DFT results

DD-r²SCAN gives a complex of substitutional La on the Hf site and substitutional B on the Si site in zircon-type HfSiO4 (minimum-energy configuration at every charge state) (remark: the supercell may bias an open shell's anisotropy; not checked against measurements) a biaxial strain coefficient of the formation energy ((001) plane, tensile strain positive) in charge state -1, Fermi energy at the valence-band maximum of -210 meV/%, a lowest slope of formation energy vs. tensile strain among defect orientations, uniaxial stress along [100], charge -1, Fermi level at the valence band maximum of -104 meV/% and a maximum strain derivative of the defect formation energy over orientations, uniaxial tension along [100], charge state -1, Fermi level at the VBM of -95 meV/%. DD-r²SCAN gives substitutional Re on the Al site in alpha-Al2O3 (R-3c, #167) (minimum-energy configuration at every charge state) (remark: the supercell may bias an open shell's anisotropy; not checked against measurements) a slope of the defect formation energy versus biaxial strain in the (001) plane (tensile positive) for charge state 0 of -239 meV/%, a strain derivative of the defect formation energy for uniaxial stress along [100] (tensile strain positive), charge state 0, minimum over defect orientations of -91 meV/% and a highest slope of formation energy vs. tensile strain among defect orientations, uniaxial stress along [100], charge 0 of -73 meV/%.